HSE gives C14 Mg2Lu(10-10) (P63/mmc, No. 194) (film thickness 5.1 Å) a near-Fermi-level density of states (DOS, window half-width ≈ 0.2 eV) of 0.896 states/eV per atom.

r²SCAN gives Ag7Cu (Cmmm, No. 65) a near-Fermi-level density of states (DOS, window half-width ≈ 0.2 eV) of 0.235 states/eV per atom.

v2-sregTM gives the (100) surface of IrAl3 (P42/mnm) (13.1 Å film) a near-Fermi-level density of states (DOS, window half-width ≈ 0.2 eV) of 0.339 states/eV per atom.

r²SCAN gives Sc3Pt3CuGe2(10-10) (P-62m, No. 189) (film thickness 22.7 Å) a near-Fermi-level density of states (DOS, window half-width ≈ 0.2 eV) of 0.525 states/eV per atom.